Calculated properties

At the r²SCAN+SOC level, the (11-20) surface of YCuP (space group P-6m2) (9.7 Å film) shows a surface energy of 1.58 J/m2.

According to HSE06, the LaGa6 (101) surface (space group P4/nbm) (t_film = 11.8 Å) (remark: doubtful: it includes the strain energy of another functional's geometry) has a surface energy of 0.98 J/m2.

At the PBEsol level, the Co2AuSn4 (10-11) surface (space group R-3m) (t_film = 10.7 Å) shows a surface energy of 1.06 J/m2.

According to r2SCAN, the (110) surface of CaMg4La5 (space group P4/mmm) (11.1 Å film) has a surface energy of 0.79 J/m2.

According to HSE06, the Sc2RuZn2 (110) surface (space group I4/mmm) (t_film = 6.8 Å) (remark: doubtful: it includes the strain energy of another functional's geometry) has a surface energy of 1.48 J/m2.

At the PBEsol level, the Mg2RuH6 (111) surface (space group Fm-3m) (t_film = 3.8 Å) shows a surface energy of 0.52 J/m2.

At the r2SCAN level, the V2WMo2 (10-11) surface (space group R-3m) (t_film = 7.2 Å) shows a surface energy of 3.44 J/m2.

At the rMS-RPBEl level, the PbBrI (100) surface (space group Pnma) (t_film = 8.7 Å) (remark: doubtful: it includes the strain energy of another functional's geometry) shows a surface energy of -0.02 J/m2.

At the LDA level, the RuB (010) surface (space group Immm) (t_film = 12.3 Å) (remark: doubtful: it includes the strain energy of another functional's geometry) shows a surface energy of 3.53 J/m2.

At the r2SCAN level, the KNaRu2O6 (001) surface (space group C2/c) (t_film = 3.4 Å) (remark: not the ground state; doubtful) shows a surface energy of 0.35 J/m2.

According to PBEsol, the (001) surface of RuP3 (space group P-1) (10.9 Å film) has a surface energy of 1.95 J/m2.

According to HISS, the Ru2Rh3Pt4 (001) surface (space group C2/m) (t_film = 11.6 Å) (remark: doubtful: it includes the strain energy of another functional's geometry) has a surface energy of 2.18 J/m2.

At the r2SCAN level, the (100) surface of CaMgBi (space group I4/mmm) (6.8 Å film) shows a surface energy of 0.81 J/m2.

According to HSE06, the FeZn (110) surface (space group P4/mmm) (t_film = 10.7 Å) (remark: doubtful: it includes the strain energy of another functional's geometry) has a surface energy of 1.60 J/m2.

At the PET-MAD-S 1.6 (machine-learned potential) level, the HfPtZn (100) surface (space group Cmcm) (t_film = 6.5 Å) shows a surface energy of 2.05 J/m2.

At the r2SCAN level, the (010) surface of Ba2SnGe (space group Amm2) (7.7 Å film) shows a surface energy of 0.82 J/m2.